| Crystal | Case | Method | Remark | Result |
|---|---|---|---|---|
| Si (silicon) | C_i center, charge +1, spin 1/2, about C2v symmetry, nucleus: Si with 4 Si at 2.29 to 2.36 Å, 3.39 Å from the atom with the most spin, mean of 2 alike | PBEsol on HSE06 geometries | another electronic state than HSE06's | N↑ − N↓ in the atom's Voronoi cell 0.016 electrons |
| 4H-silicon carbide | V_Si-Cl_C complex, 4H polytype, charge 0, spin 1/2, on the hexagonal site of C and the quasi-cubic site of Si, about C1 symmetry, nucleus: Si with 4 C at 1.84 to 1.90 Å, 1.84 Å from the atom with the most spin, the lower in isotropic coupling's size of 2 such | DFT-HSE06 | - | N↑ − N↓ in the atom's Voronoi cell 0.013 electrons; s-projected spin magnetization within the atom's PAW sphere -0.003 electrons; PAW-sphere p spin population of the atom -0.007 electrons; atomic d spin population ρ_d (PAW sphere) 0.012 electrons |